ωB97M-V/C-PCM//B3LYP-D4 run on process HF + Si(OH)(SiH₃)₃ → SiF(SiH₃)₃ + H₂O in the aqueous phase, in pure water, 1 M undissociated molecules, continuum solvation only (remark: checked against only a few measurements) finished: ΔG at 25 °C = -28.6 kJ/mol
ωB97M-V/C-PCM//B3LYP-D4 run on aqueous transformation of the reactants HCl and Zn(OH)(OGa(OH)₂(H₂O))(H₂O)₂ into the products GaCl(OH)₂(H₂O) and Zn(OH)₂(H₂O)₂, in pure water, 1 M undissociated molecules, continuum solvation only (remark: checked against only a few measurements) finished: ΔG at 25 °C = 23.5 kJ/mol
r2SCAN-D4/SMD//B3LYP-D4 run on the aqueous reaction SiHF(SiH3)2 + H2O → HF + SiH(OH)(SiH3)2, undissociated molecules at 1 mol/L in pure water, no explicit solvent (remark: checked against only a few measurements; the continuum hydrates HF too weakly) finished: ΔG at 25 °C = 32.1 kJ/mol
LC-ωPBE-D3(BJ)/SMD//B3LYP-D4 run on solution reaction HF + V(O)(OH)₂(OV(O)(OH)₂) → V(O)F(OH)₂ + V(O)(OH)₃ (solvent: water), in pure water, 1 M undissociated molecules, continuum solvation only (remark: checked against only a few measurements; the continuum hydrates HF too weakly) finished: ΔG at 25 °C = -24.2 kJ/mol
ωB97M-V/C-PCM//B3LYP-D4 run on the aqueous reaction H2O + SiF2(OH)2 → HF + SiF(OH)3, undissociated molecules at 1 mol/L in pure water, no explicit solvent (remark: checked against only a few measurements) finished: ΔG at 25 °C = 26.2 kJ/mol
DLPNO-CCSD(T)/CBS//B3LYP-D4 plus ωB97M-V/SMD solvation run on solution reaction HF + Si(OH)₃(N(SiH₃)₂) → SiF(OH)₃ + SiH₃(NHSiH₃) (solvent: water), in pure water, 1 M undissociated molecules, continuum solvation only (remark: checked against only a few measurements; the continuum hydrates HF too weakly) finished: ΔG at 25 °C = -74.5 kJ/mol
PBE0-D3(BJ)/SMD//B3LYP-D4 run on process HOCl + SiH₂(SiH₃)₂ → HCl + SiH₂(SiH₃)(OSiH₃) in the aqueous phase, in pure water, 1 M undissociated molecules, continuum solvation only (remark: checked against only a few measurements) finished: ΔG at 25 °C = -379.7 kJ/mol
ωB97M-V/SMD//B3LYP-D4 run on the aqueous reaction Si(CH3)3(NHSi(NH2)3) + H3PO4 → Si(CH3)3(NH2) + Si(NH2)3(OP(O)(OH)2), undissociated molecules at 1 mol/L in pure water, no explicit solvent (remark: checked against only a few measurements) finished: ΔG at 25 °C = -76.6 kJ/mol, electronic energy difference ΔE_el (products minus reactants) = -83.3 kJ/mol
ωB97M-V/SMD//B3LYP-D4 run on process HF + Si(NH₂)₂(NHSiH₃)₂ → SiH₃(NH₂) + SiF(NH₂)₂(NHSiH₃) in the aqueous phase, in pure water, 1 M undissociated molecules, continuum solvation only (remark: checked against only a few measurements; the continuum hydrates HF too weakly) finished: ΔG at 25 °C = -82.1 kJ/mol, electronic energy difference ΔE_el (products minus reactants) = -72.4 kJ/mol
r2SCAN-D4/SMD//B3LYP-D4 run on process Si(OH)₂(CH₃)(NHSiH₃) + HF → SiF(OH)₂(CH₃) + SiH₃(NH₂) in the aqueous phase, in pure water, 1 M undissociated molecules, continuum solvation only (remark: checked against only a few measurements; the continuum hydrates HF too weakly) finished: ΔG at 25 °C = -81.3 kJ/mol
DLPNO-CCSD(T)/CBS//B3LYP-D4 plus ωB97M-V/SMD solvation run on process H₂O + Ga(OH)₂(PH₂)(H₂O) → PH₃ + Ga(OH)₃(H₂O) in the aqueous phase, in pure water, 1 M undissociated molecules, continuum solvation only (remark: checked against only a few measurements) finished: ΔG at 25 °C = -17.9 kJ/mol
ωB97M-V/SMD//B3LYP-D4 run on process CH₃C(O)OOH + GeF₃(SiH₃) → CH₃COOH + GeF₃(OSiH₃) in the aqueous phase, in pure water, 1 M undissociated molecules, continuum solvation only (remark: checked against only a few measurements) finished: ΔG at 25 °C = -403.7 kJ/mol, electronic energy difference ΔE_el (products minus reactants) = -409.0 kJ/mol
DLPNO-CCSD(T)/CBS//B3LYP-D4 plus ωB97M-V/SMD solvation run on process H₂O + Zr(OH)₃(NHZrF₃) → Zr(OH)₃(NH₂) + ZrF₃(OH) in the aqueous phase, in pure water, 1 M undissociated molecules, continuum solvation only (remark: checked against only a few measurements) finished: ΔG at 25 °C = -77.4 kJ/mol
PBE0-D3(BJ)/SMD//B3LYP-D4 run on process CH₃C(O)OOH + GeF₂(GeH₃)₂ → CH₃COOH + GeF₂(GeH₃)(OGeH₃) in the aqueous phase, in pure water, 1 M undissociated molecules, continuum solvation only (remark: checked against only a few measurements) finished: ΔG at 25 °C = -360.0 kJ/mol
DLPNO-CCSD(T)/CBS//B3LYP-D4 plus ωB97M-V/SMD solvation run on the aqueous reaction H2O + Zr(OH)3(NH2) → NH3 + Zr(OH)4, undissociated molecules at 1 mol/L in pure water, no explicit solvent (remark: checked against only a few measurements) finished: ΔG at 25 °C = -44.3 kJ/mol
r2SCAN-D4/SMD//B3LYP-D4 run on the aqueous reaction Si(NH2)3(N(CH3)(SiH3)) + H2O → SiH3(NHCH3) + Si(OH)(NH2)3, undissociated molecules at 1 mol/L in pure water, no explicit solvent (remark: checked against only a few measurements) finished: ΔG at 25 °C = -52.4 kJ/mol